Task: estimate the r2SCAN ΔSCF on r2SCAN+rVV10 geometries result for a Si atom (in H3OSi; bonded to 2 H and O, and to O of the surface) of the adsorbed product of the step O-SiH2I* + H2O → O-SiH2(OH)* + HI (earlier: SiH2I2 binds at O-H and loses I as HI) on SiO2(101) (α-cristobalite, single SiOH: 4.9 nm⁻²) (adsorption density 0.61 nm⁻²) (remark: not checked against measurements; the product may have lower forms).
Answer: Si 2p3/2 core-electron binding energy shift (ΔCEBE) from Si attached to 2 H and 2 I in an isolated SiH2I2 molecule -0.19 eV, initial-state component of the Si 2p3/2 chemical shift with respect to silicon bonded to 2 hydrogen and 2 iodine atoms in gaseous SiH2I2 -0.63 eV and final-state contribution to the Si 2p3/2 core-level shift relative to Si bonded to 2 H and 2 I in gas-phase SiH2I2 0.44 eV